Neutral Ag_Zn in Ag2AlSc4Zn (R-3m, No. 166) (32 atoms/cell) was studied in HSE06, where its electronic density of states near the Fermi level (within about 0.4 eV) equals 0.551 states/eV per atom.